First-principles data

r2SCAN+SOC gives VWPd4 (P4/mmm) a density of electronic states g(E) within roughly 0.2 eV on either side of the Fermi level of 0.836 states/eV per atom.
DFT (PBEsol) predicts that Sr2Au4InSi3 (P-4m2) has a density of electronic states g(E) within roughly 0.4 eV on either side of the Fermi level of 0.384 states/eV per atom.
DFT (PBEsol) predicts that selenium at the chlorine position in H4MnO2Cl2 (C2/m) (1 in 8) (remark: not the ground state) has a net spin magnetisation per cell of 19 μB and a maximum spin magnetic moment on a single atom of 4.448 μB.
r2SCAN meta-GGA predicts that selenium at the tungsten position in Ba3W2O9 (R-3c) (1 in 4) has a substitution energy E_sub of 7.12 eV.
HSE06 hybrid DFT predicts that the (100) facet of Pt5Ge2 (C2/c) (10.7 Å film) has an electron work function of 5.00 eV.
HSEsol predicts that yttrium at the gold position in blue gold (AuIn2) (1 in 8) (remark: doubtful) has a density of electronic states g(E) within roughly 0.4 eV on either side of the Fermi level of 0.294 states/eV per atom.
PET-OMat-S (machine-learned potential) gives FeCo3Ga2 (P4/mmm) a ΔHf of -0.20 eV atom⁻¹.
HSE06 hybrid DFT gives a thin (100)-oriented layer of MgNi2Si2 (about 11 Å thick (on the ordered crystal's own axes), with Sc for the outermost Mg) a calculated electronic band gap of 0.00 eV.